Calculated properties

[hybrid DFT (HSE06)] alpha-quartz SiO2 (P3221), F on O's site next to Hf on Si's site, charge 0, spin 1/2, about C1 symmetry, nucleus: O with 2 Si at 1.61 to 1.62 Å, 1.61 Å from the atom with the most spin (remark: this charge is never the stable one): p-projected spin magnetization within the atom's PAW sphere = 0.021 electrons
[hybrid DFT (HSE06)] wurtzite AlN, complex formed by a Si-on-Al substitution and a Be-on-Al substitution, charge +1, spin 1/2, about Cs symmetry, nucleus: N with 3 Al at 1.89 Å, with the most spin: p-projected spin magnetization within the atom's PAW sphere = 0.489 electrons